compound & symmetry & method & transverse speed of sound in a polycrystal [km/s] & elastic Debye temperature [K] \\
\hline
orthorhombic TiAgZnAl & #47 & GGA-PBEsol & 2.714 & 363.0 \\
orthorhombic HfSn$_{2}$GeO$_{8}$ & #35 & GGA-PBEsol & 3.688 & 541.7 \\
InAl4As4P & R3m & GGA-PBEsol & 3.074 & 356.8 \\
monoclinic Fr$_{2}$Na$_{3}$Br$_{4}$Cl & #12 & GGA-PBEsol & 1.340 & 137.6 \\
monoclinic MgZn$_{2}$Cd$_{3}$Se$_{3}$Te$_{3}$ & #8 & PET-MAD-S 1.6 (machine-learned potential) & 1.827 & 197.5 \\
monoclinic Ca$_{5}$As$_{7}$P & #8 & PET-OMAD-S+D3(BJ) (machine-learned potential) & 2.902 & 336.6 \\
CaLaRu4P4 & Cmmm & PET-OMat-S (machine-learned potential) & 2.976 & 380.1 \\
monoclinic Cd$_{2}$Hg$_{4}$SeS$_{5}$ & #8 & Stillinger-Weber (force field) & 2.019 & 228.3 \\
orthorhombic Pd$_{3}$Pt$_{5}$ & #38 & GGA-PBEsol & 1.825 & 249.6 \\
In6PSb5 & C222 & PET-MAD-S 1.6 (machine-learned potential) & 1.974 & 204.1 \\
rhombohedral Ba$_{3}$Be$_{3}$As$_{2}$PH$_{3}$ & #146 & PET-OMAD-S (machine-learned potential) & 2.972 & 376.0 \\
monoclinic Cu$_{4}$SnSiS$_{6}$ & #8 & MACE-MPA-0 (machine-learned potential) & 2.435 & 303.9 \\
NaZnCdAlSe3S & P1 & GGA-PBEsol & 1.912 & 220.0 \\
LaEuPo2 & P4/mmm & HSEsol & 1.714 & 172.6 \\
hexagonal CeTeH & #194 & GGA-PBEsol & 2.618 & 314.8 \\
Li2Al2SSe3 & C2 & GGA-PBEsol & 2.381 & 282.8 \\